Computed values

compound	symmetry	system	theory	remark	result
LuNbO₄(010) [C2/c]/GeSb₂Te₄(0001) [R-3m] heterostructure	-	-	r2SCAN+rVV10 with HSE06 band edges	this method missed its lab check	conduction offset (film less substrate) 1.19 eV
Sr₃Si₂As₄	#15	-	HSE06+SOC	-	undoped Seebeck coefficient (third, 900 K) 84 μV/K
amorphous Ni64Zr20Ta16	-	-	r2SCAN	a learned potential made the glass; the density missed its lab check	Young's modulus 120.311 GPa; mean coordination by solid-angle shells 11.920; mean bond length by solid-angle shells 2.691 Å
Mn₅Co₆Ge	#71	-	r2SCAN+SOC	-	magnetic anisotropy constant 0.10 MJ/m³; magnetic anisotropy energy 0.0082 meV per magnetic atom; magnetic anisotropy field 0.15 T; magnetic hardness parameter 0.20; bound on the energy product 192 kJ/m³
CaPtIn₅	#123	-	r2SCAN	-	field gradient Vzz (Pt) 2.41 ×10²¹ V/m²; field gradient's asymmetry (Pt) 0.00
alpha-Ga₄GeO₈	-	Sb_Ge center, in the growth that favours it most	r2SCAN with HSE06 band edges	further charges may be stable	formation energy with Fermi level in mid gap -0.59 eV
AgYTe₂(001) [P-42₁m]/Bi₄Ge₃O₁₂(100) [I-43d] heterostructure	-	-	r2SCAN+rVV10 with HSE06 band edges	this method missed its lab check	conduction offset (film less substrate) -0.29 eV
CrFe₆Ge	#123	-	r2SCAN+SOC	-	orbital moments (spins along c, Cr) -0.014 μB; orbital moments (spins along a, Cr) -0.012 μB